Crystal & Symmetry & System & Method & Remark & Result \\
\hline
CuZnSe$_2$ & R3m, #160 & P$_{Se}$ defect (next to 3 Cu and 1 Zn), 12.5% P & DFT (PBEsol) & - & density of states within about 0.4 eV of the Fermi level 0.486 states/eV per atom \\
t-ZrO$_2$ & - & F$_{O}$ defect, 1 in 16 & vdW-DF2 & doubtful: it includes the strain energy of another functional's geometry & substitution energy 1.43 eV \\
Sr3Si6N2O12 & P-3 & - & MACE-MPA-0+D3(BJ) (machine-learned potential) & - & shear modulus (Hill average) 40.14 GPa; Young's modulus (Hill average) 101.8 GPa; elastic constant C11 163.7 GPa; elastic constant C12 64.44 GPa; elastic constant C13 31.58 GPa; elastic constant C33 104.8 GPa \\
Cd2ZnSTe2 & Imm2 & (010) surface, 4.3 Å film & DFT-LDA & - & ionization energy 5.14 eV \\